DFT results

| Compound | Symmetry | Method | Result |
|---|---|---|---|
| NpCm<sub>2</sub>N<sub>4</sub> | Pbam, No. 55 | DFT-r2SCAN | cell volume per atom 15 Å^3/atom |
| LiCeCu2P2 | P-3m1 | DFT-r2SCAN | magnetization 0.12 T; spin polarisation at the Fermi level 84 % |
| CrMnAs | P-62m, No. 189 | DFT-r2SCAN | magnetic moment per atom 0.0 Bohr magnetons per atom |
| YSeF | Cmcm, No. 63 | DFT-r2SCAN | m<sub>e</sub>* 2.00 m₀ |
| TlMgPuBr<sub>6</sub> | P-31c, No. 163 | r²SCAN+rVV10 | magnetic moment per atom 0.6 Bohr magnetons per atom |
| Sc<sub>4</sub>CuAu<sub>2</sub>Ga | R-3m, No. 166 | DFT-r2SCAN | 3d orbital population per Sc atom (occupied states) 1.9; barycentre of the filled part of the Sc 3d band referenced to the Fermi energy -2.24 eV; 3d orbital population per Cu atom (occupied states) 9.7; barycentre of the filled part of the Cu 3d band referenced to the Fermi energy -3.18 eV; 5d orbital population per Au atom (occupied states) 9.5; barycentre of the filled part of the Au 5d band referenced to the Fermi energy -5.38 eV |
| Y4MnGa12 | Im-3m | DFT-r2SCAN | 4p orbital population per Ga atom (occupied states) 2.0; barycentre of the filled part of the Ga 4p band referenced to the Fermi energy -3.23 eV |
| (NO)(BrF<sub>4</sub>) | I4cm, No. 108 | DFT-HSE06 | calculated E<sub>g</sub> 3.3 eV |